Simulation summary

Formula	Symmetry	Theory	DOS near EF (about ±0.4 eV) [states/eV per atom]
AlCuTi₂	P3m1, #156	DFT-HSE06	0.621